First-principles data

Formula, Symmetry, measured, Method, Remark, Result
Ge2Sn2S3Se, Cm, -, GGA-PBEsol, -, density 5.250 g/cm³; mean distance to the nearest neighbour 2.681 Å; lattice constant a 13.35 Å; lattice constant b 3.939 Å; lattice constant c 6.809 Å; β of the conventional cell 99.59 °
MoS3SeW, P3m1, -, PBE+D3(BJ), -, density 7.021 g/cm³; mean distance to the nearest neighbour 2.426 Å; lattice constant a 3.182 Å; lattice constant c 24.55 Å; mean distance from the W site to its 6 nearest neighbours 2.440 Å
Hg5STe4, R3m, -, GGA-PBEsol, -, density 7.846 g/cm³; mean distance to the nearest neighbour 2.738 Å; lattice constant a 4.524 Å; lattice constant c 55.37 Å; mean distance from the Hg site to its 4 nearest neighbours 2.773 Å
Al2InO6Sc, R3, -, GGA-PBE, -, density 4.991 g/cm³; mean distance to the nearest neighbour 1.940 Å; lattice constant a 5.155 Å; lattice constant c 13.43 Å; mean distance from the Al site to its 6 nearest neighbours 1.952 Å
AsPSb2, R3m, -, GGA-PBE, -, density 5.052 g/cm³; mean distance to the nearest neighbour 2.648 Å; lattice constant a 4.893 Å; lattice constant c 16.62 Å; mean distance from the Sb site to its 4 nearest neighbours 2.783 Å
CdCu2O4Sn, P4mm, -, GGA-PBE, -, density 5.635 g/cm³; mean distance to the nearest neighbour 2.038 Å; lattice constant a 3.884 Å; lattice constant c 8.248 Å; mean distance from the Cu site to its 4 nearest neighbours 1.975 Å
BiLaS3, P3m1, -, GGA-PBE, -, density 5.557 g/cm³; mean distance to the nearest neighbour 2.836 Å; lattice constant a 4.583 Å; lattice constant c 7.293 Å; mean distance from the Bi site to its 4 nearest neighbours 2.757 Å
MnTe, Fm-3m, "MnTe (hexagonal, P63/mmc): density = 6 g/cm³ (298 K)", GGA-PBEsol, not the ground state, density 6.961 g/cm³; mean distance to the nearest neighbour 2.792 Å; lattice constant a 5.585 Å; mean distance from the Mn site to its 6 nearest neighbours 2.792 Å
HgMg5S6, P3m1, -, r²SCAN, -, density 3.075 g/cm³; mean distance to the nearest neighbour 2.459 Å; lattice constant a 4.051 Å; lattice constant c 19.55 Å; mean distance from the Mg site to its 4 nearest neighbours 2.455 Å
NNi3V, Pm-3m, -, GGA-PBE, -, density 7.332 g/cm³; mean distance to the nearest neighbour 2.054 Å; lattice constant a 3.793 Å; mean distance from the Ni site to its 2 nearest neighbours 1.897 Å
CdSeTe5Zn5, P3m1, -, GGA-PBEsol, -, density 5.725 g/cm³; mean distance to the nearest neighbour 2.600 Å; lattice constant a 4.274 Å; lattice constant c 21.20 Å; mean distance from the Se site to its 4 nearest neighbours 2.531 Å
Au2CdCoZn4, R-3m, -, GGA-PBEsol, -, density 11.62 g/cm³; mean distance to the nearest neighbour 2.567 Å; lattice constant a 4.341 Å; lattice constant c 21.73 Å; mean distance from the Co site to its 8 nearest neighbours 2.589 Å